Relaxed structures from a DFT study of Cd on Al's site at the Sb core of the 30° Shockley partial in AlSb (F-43m)

They can include metastable forms and reference structures, such as a clean host or a free molecule. Learned potentials proposed many of the starting structures, and made any amorphous part.

The defect in the dipole's cell (Al287CdSb288, charge +1), relaxed in r2SCAN:
576
Lattice="23.3494 -21.4254 1.0394 22.1577 21.4254 -0.9375 0 0 17.4789" pbc="T T T"
Sb 13.609 10.249 -0.398
Al 16.15 11.128 -0.262
Al 31.293 11.142 -0.334
Sb 18.729 6.685 -0.212
Sb 26.309 6.67 -0.18
Al 21.256 7.562 -0.178
Al 28.824 7.555 -0.239
Sb 21.225 10.236 -0.194
Sb 28.789 10.226 -0.247
Al 23.748 11.117 -0.191
Sb 16.18 13.812 -0.234
Sb 23.746 13.791 -0.153
Al 18.717 14.696 -0.16
Al 26.263 14.676 -0.19
Sb 23.87 3.108 -0.09
Al 18.799 4.013 -0.139
Al 26.385 3.997 -0.116
Sb 26.286 17.344 -0.104
Sb 18.79 17.375 -0.063
Al 24.001 0.435 0.041
Al 16.592 0.461 0.028
Al 21.327 18.282 -0.042
Sb 14.147 -0.485 0.099
Al 14.137 -3.166 0.281
Al 29.271 -3.118 0.257
Sb 31.912 -7.557 0.425
Sb 34.463 -3.909 0.419
Al 11.687 -6.88 0.479
Al 34.443 -6.614 0.526
Sb 11.715 -4.257 0.474
Sb 9.133 -7.63 0.635
Al 6.628 -3.173 0.723
Al 37.022 -3.07 0.913
Sb 6.681 -0.523 0.856
Al 4.273 0.471 1.042
Sb 44.895 -0.462 1.175
Al 42.396 0.449 1.245
Sb 4.636 3.131 1.335
Sb 37.194 -0.411 1.382
Al 7.211 4.016 1.44
Sb 7.241 6.702 1.5
Al 37.58 4.079 1.62
Sb 37.623 6.739 1.661
Al 9.794 7.556 1.708
Sb 12.439 3.069 1.838
Sb 35.074 3.252 1.816
Al 32.587 7.62 1.806
Sb 32.568 10.279 1.826
Al 12.345 11.176 1.762
Sb 10.486 -0.679 1.899
Sb 14.912 6.686 1.87
Sb 30.094 6.679 1.938
Sb 17.428 10.248 1.935
Al 27.531 11.118 1.946
Al 14.959 4.006 1.951
Al 30.161 4.003 2.008
Sb 22.525 6.674 2.016
Al 17.445 7.569 1.959
Al 25.046 7.558 2.005
Sb 25.012 10.232 1.991
Al 19.96 11.129 1.989
Sb 19.975 13.808 2.028
Sb 27.524 13.79 1.978
Al 22.502 14.698 2.042
Sb 32.742 -0.455 2.122
Sb 20.075 3.117 2.069
Sb 27.653 3.108 2.072
Al 22.597 4 2.083
Sb 22.56 17.377 2.139
Al 25.085 18.284 2.108
Sb 25.303 -0.457 2.221
Al 12.84 0.43 2.213
Al 20.236 0.447 2.242
Al 27.814 0.435 2.184
Sb 17.729 -0.446 2.285
Sb 20.403 -18.297 2.401
Al 22.926 -17.392 2.363
Sb 22.998 -14.715 2.45
Sb 22.929 -4.013 2.374
Al 17.872 -3.12 2.397
Al 25.451 -3.128 2.383
Al 17.975 -13.805 2.51
Al 25.529 -13.826 2.462
Sb 17.98 -11.135 2.534
Sb 25.551 -11.147 2.489
Al 28.083 -10.258 2.537
Al 20.497 -10.248 2.487
Sb 20.471 -7.574 2.464
Sb 28.073 -7.579 2.504
Al 15.417 -6.702 2.541
Al 22.992 -6.688 2.451
Sb 15.371 -4.027 2.485
Sb 30.565 -4.01 2.483
Al 33.091 -3.078 2.536
Al 30.607 -6.688 2.586
Al 10.409 -3.262 2.569
Al 35.054 0.715 2.63
Sb 33.168 -11.172 2.692
Al 12.937 -10.288 2.671
Sb 12.919 -7.627 2.698
Sb 35.715 -7.552 2.742
Al 7.872 -6.725 2.829
Sb 7.881 -4.06 2.888
Al 38.263 -6.702 2.98
Cd 8.166 0.496 3.024
Sb 38.324 -4.021 3.074
Al 40.884 -3.145 3.167
Sb 3.091 -0.459 3.244
Al 0.597 0.455 3.307
Sb 41.149 -0.476 3.409
Al 38.65 0.399 3.52
Sb 8.533 3.194 3.629
Sb 38.805 3.099 3.757
Al 11.085 3.962 3.948
Sb 11.099 6.658 3.922
Al 36.369 7.609 3.864
Al 33.872 4.178 4.01
Sb 33.831 6.815 3.997
Al 13.623 7.579 4.032
Sb 13.62 10.27 3.973
Al 31.308 11.144 4.028
Al 28.832 7.568 4.127
Sb 28.796 10.241 4.12
Al 16.156 11.146 4.109
Sb 16.175 13.829 4.141
Sb 16.251 3.117 4.178
Sb 31.428 3.105 4.18
Al 18.786 4.001 4.235
Sb 18.721 6.677 4.16
Sb 26.318 6.674 4.187
Al 21.25 7.559 4.194
Sb 21.226 10.237 4.175
Al 23.751 11.123 4.179
Sb 23.76 13.801 4.216
Al 18.712 14.702 4.215
Al 26.28 14.693 4.178
Al 31.523 0.409 4.332
Sb 23.874 3.11 4.276
Al 26.386 3.998 4.251
Sb 18.772 17.38 4.32
Sb 26.334 17.369 4.266
Al 21.307 18.283 4.334
Sb 21.536 -0.452 4.415
Sb 29.021 -0.46 4.414
Al 24.04 0.439 4.397
Al 16.4 0.452 4.438
Sb 24.172 -18.291 4.544
Sb 13.873 -0.466 4.545
Al 19.147 -17.399 4.599
Al 26.717 -17.395 4.558
Al 21.737 -13.822 4.64
Sb 24.261 -7.579 4.645
Al 19.209 -6.69 4.65
Sb 19.148 -4.017 4.578
Sb 26.731 -4.02 4.59
Al 21.659 -3.125 4.55
Al 29.258 -3.123 4.634
Sb 19.218 -14.72 4.68
Sb 26.79 -14.714 4.65
Al 29.329 -13.821 4.719
Sb 21.754 -11.144 4.669
Sb 29.361 -11.136 4.735
Al 16.721 -10.253 4.728
Al 24.28 -10.256 4.669
Sb 16.697 -7.584 4.711
Al 26.79 -6.695 4.675
Al 14.09 -3.135 4.66
Sb 14.216 -11.161 4.824
Sb 31.917 -7.554 4.794
Sb 34.483 -3.907 4.783
Al 31.903 -10.249 4.854
Al 11.622 -6.686 4.862
Al 34.451 -6.613 4.893
Sb 11.579 -3.991 4.859
Sb 9.126 -7.613 4.995
Al 6.693 -3.139 5.138
Al 35.113 0.714 5.245
Al 37.064 -3.103 5.262
Sb 6.903 -0.483 5.323
Al 4.425 0.448 5.422
Sb 44.82 -0.46 5.568
Al 42.321 0.45 5.649
Sb 37.428 -0.478 5.729
Sb 4.649 3.13 5.694
Al 7.204 4.048 5.766
Sb 7.244 6.723 5.883
Al 37.607 4.08 5.957
Sb 37.632 6.739 6.029
Sb 35.117 3.23 6.14
Al 9.8 7.56 6.07
Al 12.345 11.18 6.134
Sb 12.398 3.063 6.218
Sb 14.9 6.67 6.244
Al 32.581 7.629 6.207
Sb 32.565 10.287 6.206
Al 14.941 3.984 6.333
Al 30.15 4.008 6.345
Sb 30.088 6.684 6.307
Al 17.437 7.559 6.331
Sb 17.425 10.24 6.302
Al 27.528 11.11 6.317
Sb 20.08 3.116 6.435
Sb 27.645 3.108 6.442
Sb 22.526 6.673 6.383
Al 25.047 7.555 6.371
Sb 25.01 10.229 6.36
Al 19.958 11.123 6.358
Sb 19.978 13.802 6.394
Sb 27.514 13.781 6.353
Al 22.505 14.696 6.408
Sb 32.959 -0.395 6.478
Al 22.601 4 6.451
Sb 22.564 17.374 6.499
Al 25.086 18.289 6.464
Sb 17.758 -0.454 6.585
Sb 25.271 -0.46 6.611
Al 20.258 0.447 6.574
Al 27.772 0.435 6.585
Al 22.912 -17.389 6.734
Al 17.876 -3.126 6.75
Sb 20.386 -18.296 6.775
Sb 22.993 -14.712 6.82
Al 25.523 -13.817 6.831
Sb 20.47 -7.574 6.839
Al 22.991 -6.69 6.824
Sb 15.375 -4.037 6.825
Sb 22.925 -4.016 6.75
Sb 30.59 -3.988 6.848
Al 25.446 -3.131 6.756
Al 12.65 0.438 6.783
Al 17.982 -13.802 6.876
Sb 17.982 -11.132 6.907
Sb 25.552 -11.138 6.858
Al 20.498 -10.248 6.859
Al 28.085 -10.249 6.909
Sb 28.083 -7.568 6.874
Al 15.425 -6.71 6.896
Al 33.123 -3.044 6.894
Al 12.936 -10.29 7.005
Sb 12.922 -7.63 6.989
Al 30.62 -6.672 6.953
Sb 33.17 -11.169 7.064
Sb 35.711 -7.549 7.117
Al 7.87 -6.768 7.209
Al 10.369 -3.268 7.166
Sb 7.863 -4.111 7.3
Al 38.257 -6.697 7.363
Sb 38.305 -4.015 7.473
Al 40.862 -3.134 7.551
Sb 3.086 -0.451 7.559
Al 0.602 0.464 7.641
Al 7.959 0.481 7.578
Sb 10.348 -0.651 7.793
Sb 41.054 -0.457 7.831
Al 38.547 0.472 7.978
Sb 8.454 3.112 7.972
Sb 38.786 3.146 8.142
Al 36.365 7.614 8.229
Al 11.048 3.924 8.329
Sb 11.063 6.627 8.294
Sb 13.609 10.251 8.342
Al 33.871 4.055 8.353
Sb 33.856 6.725 8.354
Al 13.601 7.555 8.401
Al 31.295 11.136 8.403
Sb 16.275 3.116 8.544
Sb 31.393 3.133 8.538
Sb 18.729 6.685 8.529
Al 28.824 7.554 8.5
Sb 21.227 10.239 8.546
Sb 28.789 10.226 8.492
Al 16.15 11.129 8.477
Al 23.752 11.123 8.549
Sb 16.179 13.812 8.507
Al 31.607 0.47 8.62
Sb 23.87 3.107 8.649
Al 18.798 4.012 8.601
Al 26.385 3.997 8.623
Sb 26.308 6.67 8.559
Al 21.257 7.564 8.563
Sb 23.754 13.8 8.587
Al 18.717 14.696 8.58
Al 26.272 14.69 8.55
Sb 26.298 17.367 8.637
Sb 29.099 -0.45 8.747
Sb 18.787 17.375 8.677
Al 21.324 18.282 8.699
Sb 21.49 -0.452 8.794
Al 24.001 0.435 8.779
Al 16.565 0.458 8.776
Sb 24.174 -18.285 8.906
Al 26.717 -17.386 8.911
Sb 19.132 -4.014 8.949
Al 21.646 -3.124 8.92
Sb 14.107 -0.486 8.852
Al 19.145 -17.392 8.977
Sb 26.788 -14.707 9.014
Al 21.737 -13.821 9.012
Sb 21.758 -11.143 9.04
Al 24.283 -10.254 9.04
Sb 24.268 -7.577 9.014
Al 19.197 -6.689 9.021
Al 26.796 -6.69 9.044
Sb 26.742 -4.013 8.957
Al 14.138 -3.167 9.023
Al 29.272 -3.118 8.997
Sb 19.217 -14.715 9.052
Al 29.325 -13.813 9.095
Sb 29.359 -11.131 9.111
Al 16.71 -10.255 9.098
Sb 16.682 -7.583 9.083
Sb 14.194 -11.142 9.19
Al 31.901 -10.25 9.225
Sb 31.912 -7.555 9.167
Al 11.685 -6.865 9.223
Sb 11.707 -4.234 9.22
Sb 34.463 -3.909 9.16
Al 34.444 -6.613 9.267
Sb 9.137 -7.636 9.369
Al 6.645 -3.148 9.498
Al 37.022 -3.069 9.652
Sb 6.689 -0.46 9.702
Al 4.241 0.486 9.8
Sb 44.879 -0.462 9.925
Al 42.386 0.451 9.989
Sb 37.195 -0.411 10.12
Sb 4.608 3.144 10.069
Al 7.18 4.013 10.149
Sb 7.237 6.695 10.249
Al 37.58 4.078 10.359
Sb 37.623 6.738 10.398
Al 9.79 7.549 10.447
Al 32.589 7.614 10.543
Al 12.342 11.171 10.503
Sb 12.438 3.074 10.566
Sb 35.074 3.253 10.555
Sb 14.908 6.683 10.609
Sb 32.571 10.272 10.562
Sb 10.432 -0.669 10.721
Al 14.965 4.004 10.692
Al 30.161 4.002 10.747
Sb 30.095 6.677 10.677
Al 17.444 7.567 10.7
Al 25.045 7.556 10.745
Sb 17.427 10.246 10.675
Sb 25.011 10.23 10.731
Al 19.959 11.128 10.729
Al 27.53 11.114 10.685
Sb 27.52 13.785 10.718
Sb 20.075 3.115 10.808
Sb 27.654 3.107 10.811
Al 22.597 3.999 10.822
Sb 22.524 6.673 10.756
Sb 19.975 13.807 10.768
Al 22.503 14.697 10.782
Al 25.083 18.283 10.849
Sb 32.742 -0.455 10.862
Al 27.815 0.435 10.922
Sb 22.559 17.375 10.878
Sb 25.305 -0.457 10.958
Sb 17.731 -0.45 11.018
Al 12.819 0.445 10.977
Al 20.237 0.446 10.978
Sb 20.399 -18.295 11.142
Al 22.921 -17.387 11.103
Sb 22.93 -4.014 11.113
Al 17.877 -3.123 11.134
Al 25.452 -3.129 11.121
Sb 22.994 -14.712 11.191
Al 17.976 -13.806 11.249
Al 25.524 -13.822 11.202
Sb 25.549 -11.144 11.23
Al 20.497 -10.249 11.225
Sb 20.473 -7.575 11.202
Sb 28.072 -7.575 11.247
Al 22.993 -6.689 11.19
Sb 15.376 -4.033 11.222
Sb 30.565 -4.01 11.224
Sb 17.98 -11.136 11.272
Al 28.08 -10.252 11.284
Al 15.422 -6.707 11.279
Al 30.606 -6.687 11.327
Al 10.4 -3.284 11.335
Al 33.091 -3.078 11.276
Sb 33.165 -11.178 11.435
Al 12.938 -10.293 11.406
Sb 12.924 -7.632 11.43
Al 35.054 0.716 11.37
Sb 35.713 -7.556 11.483
Al 7.875 -6.76 11.567
Sb 7.887 -4.098 11.628
Al 38.261 -6.704 11.72
Al 8.165 0.458 11.749
Sb 38.321 -4.024 11.815
Al 40.88 -3.147 11.907
Sb 3.07 -0.46 11.992
Al 0.581 0.461 12.053
Sb 41.141 -0.477 12.152
Al 38.644 0.4 12.264
Sb 8.501 3.083 12.319
Sb 38.802 3.099 12.498
Al 36.369 7.607 12.602
Al 11.081 3.91 12.689
Al 33.872 4.178 12.75
Sb 11.073 6.615 12.661
Sb 33.83 6.815 12.737
Sb 13.609 10.248 12.713
Al 13.607 7.552 12.772
Al 16.147 11.134 12.849
Al 31.311 11.129 12.766
Sb 16.255 3.114 12.916
Sb 31.427 3.105 12.92
Sb 18.721 6.677 12.899
Sb 26.318 6.671 12.926
Al 21.251 7.56 12.933
Al 28.832 7.565 12.866
Sb 21.228 10.237 12.915
Sb 28.797 10.236 12.859
Al 23.753 11.125 12.919
Sb 16.169 13.819 12.88
Al 26.287 14.696 12.92
Sb 23.875 3.109 13.015
Al 18.789 4.001 12.974
Al 26.387 3.997 12.99
Sb 23.765 13.804 12.955
Al 18.708 14.696 12.954
Sb 26.343 17.376 13.003
Sb 21.54 -0.454 13.148
Al 24.042 0.438 13.133
Al 31.522 0.41 13.072
Sb 18.768 17.375 13.059
Al 21.303 18.279 13.072
Sb 29.02 -0.459 13.153
Al 16.413 0.449 13.172
Sb 24.166 -18.288 13.285
Al 19.144 -17.397 13.34
Al 26.707 -17.387 13.303
Sb 19.151 -4.019 13.316
Sb 26.73 -4.017 13.331
Al 21.661 -3.126 13.288
Sb 13.889 -0.472 13.278
Sb 19.216 -14.719 13.421
Sb 26.784 -14.71 13.392
Al 21.734 -13.821 13.381
Sb 21.752 -11.143 13.411
Al 24.278 -10.255 13.411
Sb 16.699 -7.587 13.45
Sb 24.26 -7.578 13.386
Al 19.211 -6.692 13.388
Al 26.787 -6.692 13.416
Al 14.099 -3.143 13.396
Al 29.257 -3.122 13.374
Al 29.326 -13.826 13.464
Sb 29.36 -11.14 13.478
Al 16.722 -10.256 13.467
Sb 31.916 -7.557 13.535
Sb 34.482 -3.908 13.524
Sb 14.217 -11.165 13.56
Al 31.901 -10.253 13.596
Al 11.63 -6.706 13.597
Al 34.45 -6.615 13.633
Sb 11.595 -4.014 13.6
Sb 9.134 -7.632 13.733
Al 6.714 -3.159 13.86
Al 37.062 -3.103 14.003
Sb 6.977 -0.479 13.972
Al 35.111 0.715 13.986
Al 4.451 0.45 14.127
Sb 44.809 -0.464 14.309
Al 42.312 0.452 14.393
Sb 4.646 3.124 14.431
Sb 37.425 -0.479 14.471
Al 7.209 3.993 14.513
Sb 7.251 6.681 14.607
Al 37.605 4.081 14.699
Sb 37.631 6.741 14.77
Al 9.798 7.545 14.814
Sb 35.116 3.231 14.881
Al 32.581 7.628 14.949
Al 12.342 11.172 14.873
Sb 12.402 3.049 14.961
Sb 14.897 6.665 14.984
Sb 30.088 6.683 15.047
Sb 17.423 10.238 15.041
Sb 32.566 10.285 14.95
Al 14.944 3.981 15.071
Al 30.15 4.008 15.085
Sb 22.527 6.673 15.122
Al 17.435 7.557 15.069
Al 25.048 7.554 15.11
Sb 25.009 10.226 15.099
Al 19.956 11.121 15.097
Al 27.528 11.107 15.055
Sb 19.977 13.801 15.132
Sb 27.514 13.775 15.093
Al 22.504 14.694 15.146
Sb 32.957 -0.395 15.217
Sb 20.082 3.116 15.174
Sb 27.645 3.108 15.182
Al 22.602 3.999 15.19
Sb 22.565 17.373 15.235
Al 25.089 18.286 15.201
Sb 17.774 -0.456 15.316
Al 20.269 0.447 15.309
Al 27.771 0.435 15.324
Sb 25.27 -0.459 15.351
Sb 20.385 -18.296 15.516
Al 22.911 -17.388 15.478
Sb 22.924 -4.015 15.491
Al 17.879 -3.127 15.489
Al 25.445 -3.129 15.497
Al 12.677 0.424 15.516
Sb 22.99 -14.712 15.561
Al 17.98 -13.802 15.618
Al 25.52 -13.818 15.575
Sb 17.98 -11.132 15.648
Sb 25.551 -11.138 15.599
Al 20.497 -10.247 15.6
Al 28.084 -10.248 15.648
Sb 20.469 -7.573 15.581
Sb 28.082 -7.567 15.613
Al 15.427 -6.713 15.634
Al 22.989 -6.69 15.565
Sb 15.38 -4.04 15.565
Sb 30.589 -3.987 15.587
Al 33.122 -3.044 15.633
Al 12.938 -10.3 15.743
Sb 12.928 -7.642 15.726
Al 30.618 -6.671 15.693
Sb 33.167 -11.182 15.802
Sb 35.709 -7.555 15.855
Al 7.873 -6.783 15.94
Al 10.382 -3.295 15.897
Sb 7.872 -4.132 16.023
Al 38.255 -6.701 16.102
Sb 38.304 -4.018 16.212
Al 40.861 -3.136 16.291
Sb 3.11 -0.455 16.274
Al 8.009 0.46 16.287
Al 0.616 0.461 16.364
Sb 10.393 -0.682 16.487
Sb 41.052 -0.459 16.573
Al 38.545 0.473 16.719
Sb 8.466 3.092 16.723
Sb 38.786 3.146 16.882
Sb 11.065 6.619 17.037
Al 36.365 7.615 16.971
Al 11.058 3.915 17.078
Al 33.87 4.056 17.094
Sb 33.855 6.726 17.096
Al 13.601 7.553 17.142
Sb 16.278 3.118 17.284
Sb 31.392 3.133 17.278
Al 31.606 0.471 17.36
Sb 21.49 -0.451 17.536
Sb 29.097 -0.45 17.488
Sb 24.182 -18.289 17.645
Al 19.145 -17.392 17.718
Al 26.728 -17.397 17.666
Sb 19.131 -4.012 17.691
Sb 26.741 -4.012 17.697
Al 21.645 -3.123 17.661
Sb 19.216 -14.715 17.793
Sb 26.792 -14.716 17.752
Al 21.736 -13.821 17.754
Al 29.332 -13.827 17.821
Sb 21.758 -11.143 17.78
Sb 29.361 -11.141 17.84
Al 16.709 -10.253 17.839
Al 24.282 -10.254 17.781
Sb 16.68 -7.581 17.826
Sb 24.267 -7.576 17.754
Al 19.195 -6.687 17.762
Al 26.795 -6.689 17.783
Sb 14.193 -11.141 17.934
Al 31.901 -10.253 17.961
